bare Ru(0001), H2 adsorbed on a full inhibitor layer of butylphosphonic acid (bound by BuPO3H2 → PC4H10O3* + ½ H2; 5.7 per nm²), 1.57 nm² cell by RPBE//r2SCAN+rVV10 (remark: r2SCAN+rVV10 missed its lab check on layers' densities and losses; includes a rearrangement of the surface) -> non-dissociative adsorption energy (negative if bound) -0.55 eV
OH-terminated amorphous SiO<sub>2</sub> (4.1 OH nm⁻²), MoO2Cl2 adsorbed on a full inhibitor layer of butyltrihydroxysilane (bound by Si(nBu)(OH)3 + H* → SiC4H11O2* + H2O; 2.8 per nm²), 1.45 nm² cell by ωB97M-V//r2SCAN+rVV10 (remark: not checked against measurements; one patch of a glass that a learned potential made; the slab has a lower form) -> non-dissociative adsorption energy (negative if bound) -1.07 eV